Task: estimate the r²SCAN result for Pd7Pt5 (space group Cm).
Answer: ⟨q_Bader⟩(Pd) 0.08 e and ⟨q_Bader⟩(Pt) -0.11 e

Task: estimate the r²SCAN result for Ca8Au2Zn (space group Cm).
Answer: ⟨q_Bader⟩(Ca) 1.11 e, ⟨q_Bader⟩(Au) -3.13 e and ⟨q_Bader⟩(Zn) -2.62 e

Q: What does r²SCAN give for orthorhombic Sr3Ag9Ga2 (space group #71)?
A: The ⟨q_Bader⟩(Sr) is 1.40 e, the ⟨q_Bader⟩(Ag) is -0.46 e and the ⟨q_Bader⟩(Ga) is -0.05 e.

Task: estimate the r²SCAN result for Rh6IrCu (space group P4/mmm).
Answer: ⟨q_Bader⟩(Rh) -0.02 e, ⟨q_Bader⟩(Ir) -0.10 e and ⟨q_Bader⟩(Cu) 0.23 e